formula	system	method	remark	result
atomic P adsorbate on the Ru(0001) slab	1.7 P/nm², most stable site	rev-vdW-DF2	this method missed its lab check on pure metals	binding energy of P to the surface with respect to gaseous PH3 minus 3/2 H2 (negative when exothermic) -2.25 eV
S adsorbed on Ni/Si-terminated NiSi(111)	axes b < a < c, 1.3 S atoms/nm², most stable site	RPBE on rescaled rev-vdW-DF2 geometries	the same calculation in rev-vdW-DF2 missed its lab check on pure metals	S adsorption energy E_ads referenced to gas-phase H2S minus H2 (negative values are exothermic) -0.92 eV
AlMe2Cl adsorbed on the bare Rh(111) surface	intact molecule, surface coverage 1.01 nm^-2	r2SCAN+rVV10	this method missed its lab check; partly dissociated, with a bond stretched by over 18%; at best metastable, as a reacted form is lower in r2SCAN+rVV10	adsorption energy referenced to half a gas-phase [AlMe2Cl]2 molecule -1.76 eV
AlMe2Cl adsorbed on the bare Ta(110) surface	intact molecule, surface coverage 0.81 nm^-2	r2SCAN+rVV10	this method missed its lab check; at best metastable, as a reacted form is lower in r2SCAN+rVV10	adsorption energy referenced to half a gas-phase [AlMe2Cl]2 molecule -1.66 eV
AlMe2Cl adsorbed on Si0.5Ge0.5(100)-(2×1), with one H on each dimer atom	intact molecule, surface coverage 0.82 nm^-2	ωB97M-V//r2SCAN+rVV10	not checked against measurements; one random arrangement of the alloy	adsorption energy referenced to half a gas-phase [AlMe2Cl]2 molecule -0.02 eV
AlMe3 adsorbed on Si(111), with one OH on each top Si atom	intact molecule, surface coverage 0.87 nm^-2	RPBE-D3//r2SCAN+rVV10	not checked against measurements; an idealized termination	adsorption energy with respect to half a free trimethylaluminum dimer -0.48 eV
one He atom on free-standing graphene with a six-atom hole (one ring)	-	rev-vdW-DF2 on r2SCAN+rVV10 geometries	r2SCAN+rVV10 missed its lab check on the few such cases measured	energy of physisorption (negative if energetically favourable) -0.018 eV
AlMe3 adsorbed on hydroxylated α-Al2O3(0001), with 15.3 bridging OH per nm²	coverage 0.73 per nm², intact	RPBE-D3//r2SCAN+rVV10	not checked against measurements	adsorption energy with respect to half a free trimethylaluminum dimer -1.08 eV
AlMe3 adsorbed on amorphous Si3N4 with 4.3 NH2 and 4.3 NH per nm²	intact molecule, surface coverage 0.86 nm^-2	RPBE-D3//r2SCAN+rVV10	not checked against measurements; one small patch, and a learned potential made the glass; the surface is metastable, as it has a lower form	adsorption energy with respect to half a free trimethylaluminum dimer -1.09 eV
adsorbate-free InP(001) in the 2×4 mixed-dimer structure	reaction GaCH3(g) → GaCH3* (adsorption of a growth species), surface cell area 2.77 nm²	r2SCAN+rVV10	not checked against measurements; a bond of the slab itself opens	energy of adsorption (negative when energetically favourable) -1.92 eV
AlMe3 adsorbed on fluorinated bixbyite Y2O3(111), with 9.3 F per nm²	coverage 0.52 per nm², intact	ωB97M-V//r2SCAN+rVV10	not checked against measurements; one of several forms of this termination	adsorption energy with respect to half a free trimethylaluminum dimer -1.72 eV
N(ads) on the Si-terminated (011) face of IrSi	axes b < a < c, 1.3 N atoms/nm², most stable site	RPBE on rescaled rev-vdW-DF2 geometries	the same calculation in rev-vdW-DF2 missed its lab check on pure metals	binding energy of N to the surface with respect to gaseous NH3 minus 3/2 H2 (negative when exothermic) 1.88 eV